Simulation summary

According to r²SCAN, the (110) surface of Sc5Ir4Si10 (space group P4/mbm) (ending in 2 Sc over 2 Si) has a work function Φ of 3.50 eV.
At the r²SCAN level, the (110) Mo5TiSi2 surface (space group P-4m2, tetragonal) (terminated by half a plane of Si, with 2 Mo beneath) shows a work function Φ of 4.61 eV.